Simulation summary

Formula & Symmetry & Theory & Bulk modulus [GPa] \\
\hline
copper beryllium germanide Cu13Be3Ge2 & P-6m2 & r2SCAN & 153 \\
Zr4Mn3Fe3Ni2 intermetallic & P-6m2 & r2SCAN & 118 \\
Ba5In3HfTa3O18 & P2/m & r2SCAN & 163 \\
Ag7Hg4AlSn3MoTe8Se8 & P1 & r2SCAN+rVV10 & 36 \\